Calculated properties

TASK predicts that Ga_Al near the Al₂O₃/cation-terminated In₀.₅Ga₀.₅As(001) interface (1.6 Å into the amorphous Al2O3 from interface 2, the lower cation-terminated (001) face of In0.5Ga0.5As against Al2O3, at a site bonded to 4 O) (remark: one site in one model; shallow levels aren't counted; includes a wider rearrangement of the stack) has a stable charge across the gap of In0.5Ga0.5As of 0.00 e.